GFN1-xTB (tight binding) predicts that InAl$_2$P$_2$As [#119] (ε$_{biax}$ = +3% in the (001) plane) has an average volume per atom of 23 Å³ per atom.

DFT-PBEsol gives rock-salt tin telluride (in the PbTe lattice) a mean nearest-neighbour distance of 3.221 Å and an avg. NN distance at the Sn site (6 neighbors) of 3.221 Å.